At the DFT (PBE) level, monoclinic ordered Ge<sub>0.25</sub>Si<sub>0.75</sub>C in #8 (-2% biaxial strain parallel to (001)) shows a density of states within about 0.2 eV of the Fermi level of 0.171 states/eV per atom, an energy relative to the unstrained cell of 10.04 meV/atom and a mean in-plane stress, positive in tension of -7.245 GPa. According to DFT (PBEsol), Sr2HfTiO6 in Pmm2 (-2.4% biaxial strain in the (001) plane) has a longest distance from Ti to its first shell of neighbours of 2.353 Å and a strain normal to the (001) plane of 2.820 %. At the r2SCAN meta-GGA level, trigonal ordered Cd<sub>0.25</sub>Zn<sub>0.75</sub>Se in #156 (remark: doubtful: it includes the strain energy of another functional's geometry) shows an energy of formation of -0.8 eV per atom. According to CHGNet 0.3.0 (machine-learned potential), rhombohedral Li<sub>3</sub>Fe<sub>3</sub>TeO<sub>8</sub> in #166 (-0.8% uniaxial deformation along [0001]) has an energy relative to the unstrained cell of 0.161 meV/atom and a uniaxial stress, positive in tension of -0.629 GPa. According to PBE+D3(BJ), In2SSe2 in P3m1 (at 1.5 GPa) has a change in volume of -3.667 %. According to DFT-LDA, rhombohedral CsAsF<sub>6</sub> in #148 has a lowest optical phonon at the zone centre (negative if imaginary) of 86.31 cm⁻¹, a mean electronic relative permittivity of 2.243, a long-wavelength refractive index (mean over directions) of 1.498 and a birefringence (extraordinary less ordinary index) of 0.010. According to DFT (PBE), CsCl-type MnRh has an elastic constant C44 of 107.0 GPa, a largest spin moment on one atom of 3.484 μB, a Poisson's ratio (Hill average) of 0.298, a longitudinal speed of sound in a polycrystal of 5.636 km/s, a transverse speed of sound in a polycrystal of 3.024 km/s and an elastic Debye temperature of 417.6 K. As measured, MnRh (tetragonal CuAu (L1_0) type, P4/mmm) has an ordered moment of 2.3 μB (for Mn, 77 K, neutron diffraction). At the PET-OMAD-S+D3(BJ) (machine-learned potential) level, 2H-GaSb shows a volume of 27 Å³ per atom. According to PET-OMAD-S (machine-learned potential), monoclinic Sc<sub>2</sub>InN<sub>3</sub> in #12 has a volume of 12 Å³ per atom. At the r2SCAN0 level, tetragonal Ba<sub>2</sub>ScSbO<sub>6</sub> in #123 (ordered P4/mmm structure with 67% unlike-atom pairs) (remark: doubtful: it includes the strain energy of another functional's geometry) shows an energy relative to the Fm-3m order of 39.11 meV/atom. According to DFT (PBEsol), monoclinic Hg<sub>3</sub>ZnS<sub>2</sub>Se<sub>2</sub> in #8 has a volume of 25 Å³ per atom. At the MEAM (force field) level, SiC in R-3m (-0.8% uniaxial strain along [11-20]) shows an energy relative to the unstrained cell of 0.762 meV/atom and a uniaxial stress, positive in tension of -3.124 GPa.